Calculated properties

compound & symmetry & method & result \\
\hline
Ti2Te & C2/m & r2SCAN & states at the Fermi level per eV per atom of its element (Ti 3d) 0.83; states at the Fermi level per eV per atom of its element (Te 5s) 0.007; states at the Fermi level per eV per atom of its element (Te 5p) 0.082 \\
Sc$_{3}$HfSi$_{8}$ & Pmm2, #25 & r2SCAN & states at the Fermi level per eV per atom of its element (Sc 3d) 0.44; states at the Fermi level per eV per atom of its element (Hf 5d) 0.37; states at the Fermi level per eV per atom of its element (Si 3p) 0.18 \\
Cu$_{2}$PdSiS$_{4}$ & I-42m, #121 & r2SCAN & states at the Fermi level per eV per atom of its element (Cu 3d) 0.36; states at the Fermi level per eV per atom of its element (Pd 4d) 0.93; states at the Fermi level per eV per atom of its element (Si 3p) 0.038; states at the Fermi level per eV per atom of its element (S 3p) 0.41 \\
Ba$_{4}$SrZn & P4/mmm, #123 & r2SCAN & states at the Fermi level per eV per atom of its element (Ba 5d) 0.66; states at the Fermi level per eV per atom of its element (Sr 4d) 0.28; states at the Fermi level per eV per atom of its element (Zn 3d) 0.005 \\
L12 ScIr$_{3}$ & Pm-3m, #221 & r2SCAN & states at the Fermi level per eV per atom of its element (Sc 3d) 0.58; states at the Fermi level per eV per atom of its element (Ir 5d) 0.98 \\
YRh$_{4}$Ga$_{2}$ & Pnma, #62 & r2SCAN & states at the Fermi level per eV per atom of its element (Y 4d) 0.22; states at the Fermi level per eV per atom of its element (Rh 4d) 0.62; states at the Fermi level per eV per atom of its element (Ga 4s) 0.043; states at the Fermi level per eV per atom of its element (Ga 4p) 0.20 \\
BaMg$_{2}$Pt$_{2}$ & I4/mmm, #139 & r2SCAN & states at the Fermi level per eV per atom of its element (Ba 5d) 0.42; states at the Fermi level per eV per atom of its element (Pt 5d) 0.18 \\
NbCrB$_{2}$ & Amm2, #38 & r2SCAN & states at the Fermi level per eV per atom of its element (Nb 4d) 0.59; states at the Fermi level per eV per atom of its element (Cr 3d) 1.19; states at the Fermi level per eV per atom of its element (B 2p) 0.099 \\
BaMg2PdGa & P4/mmm & r2SCAN & states at the Fermi level per eV per atom of its element (Ba 5d) 0.62; states at the Fermi level per eV per atom of its element (Pd 4d) 0.14; states at the Fermi level per eV per atom of its element (Ga 4s) 0.017; states at the Fermi level per eV per atom of its element (Ga 4p) 0.42 \\
Ti$_{2}$MoSi & P4/mmm, #123 & r2SCAN & states at the Fermi level per eV per atom of its element (Ti 3d) 0.48; states at the Fermi level per eV per atom of its element (Mo 4d) 0.34; states at the Fermi level per eV per atom of its element (Si 3p) 0.028 \\
Cu2Au6In & C2/m & r2SCAN & states at the Fermi level per eV per atom of its element (Cu 3d) 0.095; states at the Fermi level per eV per atom of its element (Au 5d) 0.074; states at the Fermi level per eV per atom of its element (In 5s) 0.11; states at the Fermi level per eV per atom of its element (In 5p) 0.40 \\
GdNi$_{3}$ & R-3m, #166 & r2SCAN & states at the Fermi level per eV per atom of its element (Gd 5d) 0.40; states at the Fermi level per eV per atom of its element (Gd 4f) 0.021; states at the Fermi level per eV per atom of its element (Ni 3d) 0.65 \\
Ba5CaMg4 & P4/mmm & r2SCAN & states at the Fermi level per eV per atom of its element (Ba 5d) 1.07; states at the Fermi level per eV per atom of its element (Ca 3d) 0.56 \\
gamma1-Cr$_{5}$Al$_{8}$ & I-43m, #217 & r2SCAN & states at the Fermi level per eV per atom of its element (Cr 3d) 0.56; states at the Fermi level per eV per atom of its element (Al 3p) 0.13 \\
Pr$_{2}$Ni$_{12}$As$_{7}$ & P-6, #174 & r2SCAN & states at the Fermi level per eV per atom of its element (Pr 5d) 0.45; states at the Fermi level per eV per atom of its element (Ni 3d) 0.53; states at the Fermi level per eV per atom of its element (As 4s) 0.022; states at the Fermi level per eV per atom of its element (As 4p) 0.26 \\
LaY$_{2}$Sb$_{3}$ & P-3m1, #164 & r²SCAN+rVV10 & states at the Fermi level per eV per atom of its element (La 5d) 0.13; states at the Fermi level per eV per atom of its element (La 4f) 0.029; states at the Fermi level per eV per atom of its element (Y 4d) 0.11; states at the Fermi level per eV per atom of its element (Sb 5s) 0.00; states at the Fermi level per eV per atom of its element (Sb 5p) 0.084 \\